FeCoNi in No. 107 by MEAM (force field) => volume per atom 11.3 A^3/atom
Cu6ZnGe in No. 187, +2% uniaxial strain along [0001] by PBEsol => volume per atom 12.1 A^3/atom
MgZnO2 in No. 166, -1.5% biaxial strain in the (0001) plane by LDA => volume per atom 9.0 A^3/atom
ScInN2 in No. 164 by PBE => formation energy per atom -0.79 eV atom⁻¹
MgZnCl4, atomically thin sheet by MS2 => calculated E_g^dir 5.505 eV
WReS4, atomically thin sheet by PET-MAD-S 1.6 (machine-learned potential) => formation energy per atom -0.66 eV atom⁻¹
Hf3Ge3N8 in No. 166 by PBE (remark: without LO-TO splitting) => highest Γ-point phonon frequency 757 cm^-1
Sc2AgSnN4 in No. 187 by PET-MAD-S 1.6 (machine-learned potential) => formation energy per atom -0.70 eV atom⁻¹
DyY in No. 187, +1.6% uniaxial strain along [0001] by LDA => magnetic moment 2.32 Bohr magnetons per atom
AlBN2 in P-4m2, -3.6% biaxial strain in the (001) plane by LDA (remark: doubtful) => hole eff. mass (directional harmonic avg.) 0.849 m_0
InAlN2 in P3m1 by HSE06 => calculated E_g 1.92 eV [observed: Al0.5In0.5N (alloy, wurtzite, P63mc): optical gap = 2.56 eV (film, sputtered on sapphire, degenerate n-type 10^20-10^21 cm-3, Burstein-Moss shifted)]
HfWTi2O8 in No. 25, -1.5% biaxial strain in the (001) plane by PBEsol => electronic density of states near the Fermi level (within about 0.4 eV) 0.135 states/eV per atom, strain energy per atom 4.289 meV/atom, average in-plane stress (tensile positive) -2.670 GPa
NaAgB2Te4 in No. 97 by PBE+D3(BJ) (remark: doubtful: it includes the strain energy of another functional's geometry) => formation energy per atom 0.08 eV atom⁻¹
Cd5S4Se in Imm2, -2.4% uniaxial strain along [001] by PBEsol => unit-cell parameter a 4.203 Å, b 21.02 Å, unit cell dimension c 5.738 Å, density 5.039 g/cm3, mean NN distance 2.532 Å, smallest first-neighbour distance of selenium 2.615 Å
GaAl5PSb4As in Pm, +1.5% biaxial strain in the (100) plane, other dimensions held by PBE => electron effective mass 0.08 m_0
monoclinic Nb6C5 in No. 12 by RPBE => electronic density of states near the Fermi level (within about 0.4 eV) 0.338 states/eV per atom